Calculated properties

| compound | symmetry | case | method | remark | result |
|---|---|---|---|---|---|
| cubic CdPtTaLi | F-43m | - | PBEsol | doubtful | static ε_r 31.6 |
| orthorhombic Ga6CuCdCa2 | C222 | - | r2SCAN | - | formation energy from the elements -0.41 eV/atom |
| cubic TaHf3O | Pm-3m | +4.5% strain along the [110] axis, no transverse cell relaxation | r²SCAN+SOC | - | N(E) within ~0.2 eV of E_F 0.463 states/eV per atom; total energy per atom referenced to zero strain 31.06 meV per atom; uniaxial stress (tension positive) 12.09 GPa |
| monoclinic ordered Ba2PI0.5Br0.5 | P2/m | - | HSE06 | - | calculated band gap 1.96 eV |
| rhombohedral WNb3Ta2 | R-3m | - | LDA | - | N(E) within ~0.2 eV of E_F 0.453 states/eV per atom |
| monoclinic lutetium pyrogermanate (Lu2Ge2O7) | C2/m | at the lattice parameters of Lu2Si2O7 | r2SCAN | - | mean nearest-neighbour (NN) spacing 1.795 Å; avg. NN distance at the Ge site (4 neighbors) 1.722 Å |
| trigonal CdSnTe2 | P3m1 | biaxially strained by +3% in the (0001) plane, cell otherwise fixed | HSE06 | - | calculated E_g (direct) 0.515 eV |
| hexagonal Sn2AgIrMg4 | P-6m2 | - | HSE06 | - | calculated band gap 0.00 eV |